DFT results

crystal, symmetry, case, method, remark, "binding energy (of the most stable configuration found, positive if they attract) [eV]"
hexagonal Ru, P63/mmc, "W_Ru + O_i defect complex, supercell, N_sites = 96", PBEsol on rescaled r2SCAN geometries, "not checked against measurements; the interaction reaches far, so further shells and periodic images may matter", 0.359